Computed values

hydroxylated bixbyite In2O3(111), with 3.4 bridging OH per nm², band of the O-H stretch of OH bonded to Hf and In (one mode per cell) at the reacting site after the step O-H* + HfCl4 → O-HfCl3* + HCl, 1.8 nm² cell / PBEsol (remark: such values missed their lab check in r2SCAN+rVV10; the product may have lower forms) / harm. freq.: 3619 cm⁻¹